Calculated properties

r²SCAN gives Sc4Ag3Ga [R-3m] an absorptive part ε2 of the interband dielectric function averaged from 800 to 2500 nm of 12.